At the r2SCAN+rVV10 shifted to the HSE06 gap level, AgInGa₄Te₈ (C2, no. 5) shows a refractive index for 589 nm light polarised at an angle of 23° to the a-axis of 3.76, an index of refraction at 589 nm for light polarized 23° from the c-axis of 3.79 and a RI at 589 nm (along b) of 3.87.
At the r2SCAN level, CsAgTc₂O₈ (C2/m, no. 12) shows a hole eff. mass (b direction) of 2.4 mₑ and an effective mass of holes at an angle of 19° to [101] of 45 mₑ.
At the r2SCAN+rVV10 level, KBaAsS₄ (P2₁/m, no. 11) shows a formation enthalpy of -1.23 eV atom⁻¹.
At the r2SCAN+U level, K₂Cu₃RuF₁₂ (R3̄m, no. 166) shows an average net Bader charge per K atom of 0.94 e, an average net Bader charge per Cu atom of 1.45 e, an average net Bader charge per Ru atom of 2.19 e and an average net Bader charge per F atom of -0.70 e.
According to r2SCAN, La₄Ag₃Zn (P4/mmm, no. 123) has a first-neighbor distance r(La–Zn) of 3.24 Å and a first-neighbor distance r(La–Ag) of 3.30 Å.
At the r2SCAN level, K₂(OH)Br (P2₁/m, no. 11) shows a B/G of 1.96, a longitudinal wave speed cL of 3.54 km s⁻¹, a transverse elastic wave velocity vt of 1.95 km s⁻¹, a mean acoustic wave velocity of 2.17 km s⁻¹, a Debye temperature of 228 K and a glass limit of κ_lat of 0.51 W/m-K.
According to r2SCAN, HoNiGa₄ (Cmcm, no. 63) has a Ho 5d PDOS at EF (states/eV/Ho atom) of 0.42, a Ni 3d PDOS at EF (states/eV/Ni atom) of 0.30, a Ga 4s PDOS at EF (states/eV/Ga atom) of 0.048 and a Ga 4p PDOS at EF (states/eV/Ga atom) of 0.19.
According to r2SCAN, La₃Pt₈In (R3m, no. 160) has an ε′(633 nm) of 6.1 and an ε2 at 633 nm of 22.
According to r2SCAN, Rb₂PtNpO₆ (I4/mmm, no. 139) has an ε′(633 nm) of 3.7 and an ε2 at 633 nm of 6.8.
At the r2SCAN level, CoNiAs₂ (P3̄m1, no. 164) shows an ε2 at 3 eV excluding the intraband (Drude) term of 7.7 and an ε2 at 5 eV excluding the intraband (Drude) term of 13.
According to r2SCAN, Zr₃Fe₂Ga₄ (C2/m, no. 12) has a bulk elastic modulus of 120 GPa.
According to r2SCAN, CrMnFeGa (F4̄3m, no. 216) has an absorption cross section per particle volume (C_abs/V) for a small sphere immersed in water, 400 to 700 nm of 8.8 μm²/μm³ and an absorption cross section per particle volume (C_abs/V) for a small sphere immersed in water, 700 to 1350 nm of 6.4 μm²/μm³.
According to r2SCAN, Au₂F₅ (C2/c, no. 15) has an electron effective mass at 5° from the a axis of 0.38 mₑ, an electron effective mass along b of 5.2 mₑ and an electron effective mass me* at 5° from the (001) normal of 9.1 mₑ.
At the r2SCAN+rVV10 level, C₇H₈Cl₂O₄ (C2, no. 5) shows a ΔE(VB1–VB2) of 0.07 eV.
According to r2SCAN, HfWCr₄ (F4̄3m, no. 216) has an average net Bader charge per Hf atom of 1.44 e, an average net Bader charge per W atom of -0.49 e and an average net Bader charge per Cr atom of -0.24 e.
At the r2SCAN level, Ti₃Mo₂Pd (P4/mmm, no. 123) shows an absorption cross section per particle volume (C_abs/V) for a small sphere immersed in water, 400 to 700 nm of 13 μm²/μm³ and an absorption cross section per particle volume (C_abs/V) for a small sphere immersed in water, 700 to 1350 nm of 3.7 μm²/μm³.
At the r2SCAN level, Ac3ScP2N6 (P-3m1) shows a formation enthalpy of -1.47 eV atom⁻¹.
According to HSE06, La5Bi4Sb (I4/m) has a calculated Eg of 0.00 eV.
At the r2SCAN level, the 155Gd Mössbauer spectrum of GdLuHg₂ (P4/mmm, no. 123) shows a Gd Mössbauer isomer shift with respect to a source in SmPd₃ of 0.39 mm/s, a quadrupolar coupling constant at the Gd nucleus of -0.94 mm/s, a main component Vzz of the EFG tensor at Gd of -2.13 ×10²¹ V/m² and an EFG asymmetry parameter η at the Gd site of 0.00.
According to r2SCAN, Au₇InGe₂ (I4/mmm, no. 139) has a first-neighbor distance r(Au–Ge) of 2.65 Å, a distance between nearest gold atoms of 2.93 Å and a first-neighbor distance r(Au–In) of 2.93 Å.
At the r2SCAN level, HoAl2 (Fd-3m) shows a Ho 5d orbital occupancy per atom of 2.2, a DOS-weighted average of E − EF over occupied Ho 5d states of -1.89 eV, an Al 3p orbital occupancy per atom of 2.2 and a DOS-weighted average of E − EF over occupied Al 3p states of -3.14 eV.
At the r2SCAN level, TiTaFe₂Ir₂Al₂ (P4̄m2, no. 115) shows a density of states at the Fermi level with spin-orbit coupling of 0.27 per eV per atom and a cohesive energy including spin-orbit coupling of 5.86 eV atom⁻¹.
At the r2SCAN level, BaEu (P4/nmm, no. 129) shows an average net Bader charge per Ba atom of 0.32 e and an average net Bader charge per Eu atom of -0.30 e.
According to r2SCAN, CaAl₂S₄ (calcium thioaluminate) (Fddd, no. 70) has an a-axis electron effective mass of 0.49 mₑ, an electron effective mass along b of 0.74 mₑ and an electron effective mass along c of 1.5 mₑ.